{"compound": "YScTa₂O₈", "space_group": "#1", "method": "LDA", "remark": "doubtful: it includes the strain energy of another functional's geometry", "energy of mixing from YTaO4 and ScTaO4 in the P21 structure [meV/atom]": 10.03}